First-principles data

According to DFT-r2SCAN, CoMn5 (space group #65) has a (ρλ)_max (worst transport axis) of 23.9 ×10⁻¹⁶ Ω m². At the DFT-r2SCAN level, Pd2RhSi (space group Fmmm) shows a (ρλ)_max (worst transport axis) of 17.7 ×10⁻¹⁶ Ω m². At the DFT-r2SCAN level, Pd6Sb2As (space group P-62m) shows a (ρλ)_max (worst transport axis) of 13.8 ×10⁻¹⁶ Ω m². According to DFT-r2SCAN, Ir5Rh2Cr (space group #139) has a (ρλ)_max (worst transport axis) of 7.78 ×10⁻¹⁶ Ω m² and a spin polarization P of the electric current of 42 %. At the DFT-r2SCAN level, InRh5Mg2Si2 (space group #127) shows a (ρλ)_max (worst transport axis) of 54.3 ×10⁻¹⁶ Ω m². According to DFT-r2SCAN, GaIr3W2 (space group #123) has a (ρλ)_max (worst transport axis) of 16.9 ×10⁻¹⁶ Ω m². According to DFT-r2SCAN, Co2Pt (space group C2/m) has a (ρλ)_max (worst transport axis) of 12.4 ×10⁻¹⁶ Ω m² and a spin polarization P of the electric current of 57 %. At the DFT-r2SCAN level, Au2NiCa8 (space group #12) shows a (ρλ)_max (worst transport axis) of 38.2 ×10⁻¹⁶ Ω m².